Computed values

compound	symmetry	method	remark	energy relative to the composition-weighted average of Hf2Cu2SnSiAs2 and Hf2Cu2SnSiP2 in their P-4m2 forms [meV per atom]
Sn2Cu4Hf4Si2AsP3	Fmm2	DFT (r2SCAN)	-	2.773
SnCu2Hf2SiAsP	I2_12_12_1	r2SCAN+SOC	doubtful: it includes the strain energy of another functional's geometry	4.690